Simulation summary

| Crystal | System | Method | Remark | Log10 of the rate constant of crossing the barrier in s⁻¹ (from the adsorbed state, 300 °C) |
|---|---|---|---|---|
| α-cristobalite SiO2(101) with 4.9 single silanols per nm² | reaction O-BMe2* + O3 → O-BMe(OOOMe)* (oxidant's insertion; following O-H* + BMe3 → O-BMe2* + CH4; the grafted B is bonded to one O of the surface), 1.63 nm² cell | transition-state theory on HSE06-D3(BJ)//r2SCAN+rVV10 | not checked against measurements; a barrierless path may exist; a lower path may exist; one determinant describes ozone poorly; other bonds change too | 8.7 |